compound & symmetry & system & functional & remark & result \\
\hline
hexagonal zirconium(III) nitride & P63/mmc & - & r2SCAN & - & unit-cell edge length a 3.187 Å; c-axis lattice parameter 5.488 Å \\
tetragonal HfNi4As2(001) slab & P42/mnm & thickness t = 7.5 Å & revPBE & - & density of states N(E) averaged over approximately EF ± 0.2 eV 0.850 states/eV per atom \\
orthorhombic Sr2Pt2Cd(100) slab & Immm & thickness t = 9.1 Å & r2SCAN & doubtful & density of states N(E) averaged over approximately EF ± 0.2 eV 0.435 states/eV per atom \\
hexagonal titanium monosulphide(11-20) slab & P-6m2 & thickness t = 11.3 Å & LDA & - & density of states N(E) averaged over approximately EF ± 0.2 eV 0.864 states/eV per atom \\
3C-carborundum(110) slab & - & H-terminated 10.8 Å slab & r2SCAN & - & conduction band minimum below the vacuum level 3.1 eV \\
CuSn4 & Ccce & (110) surface, 5.6 Å film & revPBE & - & density of states N(E) averaged over approximately EF ± 0.2 eV 0.394 states/eV per atom \\
trigonal InGaAlP3 & P3m1 & - & PBE & - & c13 36.23 GPa; c33 148.3 GPa; c44 36.70 GPa \\
hexagonal WPb2(0001) slab & P6222 & thickness t = 5.0 Å & PBE & - & vacuum work function 4.0 eV \\